DFT results

otherwise H-covered Si(001)-2×1, reaction GeH3CH3(g) → GeH2CH3* + H* (dissociative adsorption) at the two atoms of one dimer (bare Si and bare Si), 2.36 nm² cell; transition-state theory on rev-vdW-DF2//r2SCAN+rVV10 (remark: r2SCAN+rVV10 missed its lab check on barriers); log10 of the rate of crossing the barrier in s⁻¹ (from the gas at 1 Torr, per free site, 400 °C): 2.4; log10 of the rate of crossing the barrier in s⁻¹ (from the gas at 1 Torr, per free site, 600 °C): 2.2; log10 of the rate of crossing the barrier in s⁻¹ (from the gas at 1 Torr, per free site, 800 °C): 2.2; log10 of the rate of crossing the barrier in s⁻¹ (from the gas at 1 Torr, per free site, 1000 °C): 2.2; log10 of the rate constant of crossing the barrier in s⁻¹ (from the adsorbed state, 400 °C): 9.7; log10 of the rate constant of crossing the barrier in s⁻¹ (from the adsorbed state, 600 °C): 10.2
trimethylsilylated α-cristobalite SiO₂(101) with 2.4 OSiMe3 and 2.4 OH per nm², etch step (*O)Si(CH3)3 + HBr(g) → (*O)SiBr(CH3)2 + CH4(g) (HBr replacing CH3), periodic surface cell, 1.63 nm² in area; transition-state theory on RPBE//r2SCAN+rVV10 (remark: r2SCAN+rVV10 missed its lab check on barriers); log10 of the rate of crossing the barrier in s⁻¹ (from the gas at 1 Torr, per free site, 25 °C): -23.3; log10 of the rate of crossing the barrier in s⁻¹ (from the gas at 1 Torr, per free site, 250 °C): -12.3; log10 of the rate of crossing the barrier in s⁻¹ (from the gas at 1 Torr, per free site, 600 °C): -6.3